First-principles data

RuAl2 (#123) was studied in revPBE, where its density of states within about 0.2 eV of the Fermi level equals 0.367 states/eV per atom, its mean Fermi velocity equals 8.187 10⁵ m/s, its shear modulus (Hill average) equals 71.51 GPa, its Young's modulus (Hill average) equals 180.8 GPa, its elastic constant C11 equals 239.8 GPa and its elastic constant C12 equals 32.31 GPa.

Within PBE+rVV10L, GaInNAs (R3m) (at 4 GPa) is found to have a density of states within about 0.2 eV of the Fermi level of 0.244 states/eV per atom.

ScV2N2Br (#187) (+4.5% axial strain in the [1-100] direction) was studied in DFT (PBEsol), where its density of states within about 0.2 eV of the Fermi level equals 0.756 states/eV per atom, its energy relative to the unstrained cell equals 19.03 meV/atom and its uniaxial stress, positive in tension equals 10.34 GPa.

zirconium disulphide (#164) (keeping the TiS2 lattice) was studied in LDA+SOC, where its density of states within about 0.2 eV of the Fermi level equals 0.138 states/eV per atom.